Ga-Zn-O in the amorphous phase (Ga:Zn at. ratio 1:1), O vacancy (charge +1; the missing O was bonded to 1 Ga and 2 Zn; nearest metals Ga at 1.6 Å, Zn at 1.6 Å, Zn at 2.5 Å, Ga at 3.3 Å and Ga at 3.3 Å)
functional: HSE06 hybrid DFT
remark: not checked against measurements; a learned potential made the glass
energy relative to the mean of the two neighbouring charge states (positive if this form is never stable): 1.32 eV

amorphous InGaZnO4 of low density (5.24 g/cm³), O vacancy holding one H (charge 0; as H on metal; the missing O was bonded to 2 In and 1 Ga; nearest metals Ga at 1.9 Å, In at 2.3 Å, In at 2.4 Å, In at 2.9 Å and Ga at 3.2 Å)
functional: HSE06 hybrid DFT
remark: not checked against measurements; a learned potential made the glass
energy relative to the mean of the two neighbouring charge states (positive if this form is never stable): 0.98 eV